With r2SCAN+SOC, we obtain for the (100) surface of FrGaP (Immm) (5.8 Å film) a work function of 2.75 eV.
Calculations on a (0 1 0)-oriented InAuNiSn surface (C2/m) (8.3-Å-thick slab) with r2SCAN+rVV10 yield a work function of 4.46 eV.
With LDA, we obtain for a (1 1 0)-oriented TiRhCoZn surface (F-43m) (10.4-Å-thick slab) a work function of 4.85 eV.
With r2SCAN+rVV10, we obtain for the (010) surface of NiSn2 (Pnma) (8.0 Å film) a work function of 4.53 eV.